Simulation summary

According to r2SCAN, Lu2Co2I (P63/mmc) has a shear modulus of 31 GPa and a Young's modulus of 79 GPa.